Calculated properties

HfZnLa2O6 (R-3) by HSE → calculated direct band gap 6.096 eV, direction-averaged hole mass mh (harmonic mean) 0.962 m_e